Calculated properties

According to r2SCAN meta-GGA, orthorhombic Fe₃Sc₂Si₃ in No. 63 has a volume of 14.7 Å³/atom.
According to r2SCAN meta-GGA, tetragonal ZnFe₃La₄Si₄ in No. 111 has a volume of 21.0 Å³/atom.
According to r2SCAN+rVV10, orthorhombic Zr₂OSe₃ in No. 72 has a density of 6.41 g/cm³, an energy above competing phases of 196 meV/atom, a cohesive energy of 5.75 eV/atom and a states at Fermi level of 0.24 per eV per atom.
At the r2SCAN+rVV10 level, trigonal Cu₂TlSe₂ in No. 164 shows a density of 7.62 g/cm³, an energy above competing phases of 34 meV/atom, a cohesive energy of 3.47 eV/atom and a states at Fermi level of 0.51 per eV per atom.